Crystal	Symmetry	Theory	Remark	Magnetization M [μB per atom]
tetragonal Cr5Si3	I4/mcm, tetragonal	r2SCAN+rVV10	in its own antiferromagnetic order	0.00